According to r2SCAN meta-GGA, CdGa4O8Zn [F-43m, No. 216] has a calculated band gap of 2.63 eV.